Simulation summary

crystal  symmetry  case  theory  result
Br1 P1 Ti1  P3m1  biaxial ε_∥ = -1.5%, (0001) plane  GW (G₀W₀@PBE)  theoretical direct gap E_g,dir 1.803 eV
PtCuAl2 intermetallic  P-3m1  -  GGA-PBE  average DOS within approximately ±0.2 eV of the Fermi level 0.401 states/eV per atom; avg. Fermi velocity v_F 8.670 10⁵ m/s
scandium indium aluminum oxide (ScIn2AlO6)  R3  uniaxial [1-100] strain of +1%  SevenNet-l3i5+D3(BJ) (machine-learned potential)  energy difference ΔE with respect to the unstrained lattice 0.758 meV/atom; applied uniaxial stress (σ > 0 for tension) 2.147 GPa
rock-salt AlAs  Fm-3m  +1.5% biaxial strain in the (001) plane  PET-OMAD-S (machine-learned potential)  energy difference ΔE with respect to the unstrained lattice 4.992 meV/atom; average in-plane stress (tensile positive) 2.729 GPa